Simulation summary

Ba4Si2O (P21/m, no. 11) | r2SCAN | density: 4.33 g/cm³ | energy above competing phases: 111 meV/atom | cohesive energy: 3.95 eV/atom | states at Fermi level: 0.19 per eV per atom